crystal	theory	remark	result
25Ga₂O₃-33.3SnO₂-13.9In₂O₃-27.8ZnO glass (mol%)	r²SCAN+rVV10	a learned potential made the glass; this method failed its lab check; its conductivities tend to be low	Allen–Feldman thermal conductivity κ_AF at T = 600 K 0.902 W/(m·K)
Sb₂₀Si₁₆Se₆₄ glass	r²SCAN+rVV10	a learned potential made the glass; this method failed its lab check; its conductivities tend to be low	Allen–Feldman thermal conductivity κ_AF at T = 100 K 0.127 W/(m·K); Allen–Feldman thermal conductivity κ_AF at T = 150 K 0.136 W/(m·K); Allen–Feldman thermal conductivity κ_AF at T = 200 K 0.140 W/(m·K); Allen–Feldman thermal conductivity κ_AF at T = 250 K 0.142 W/(m·K); Allen–Feldman thermal conductivity κ_AF at T = 400 K 0.145 W/(m·K); Allen–Feldman thermal conductivity κ_AF at T = 500 K 0.145 W/(m·K)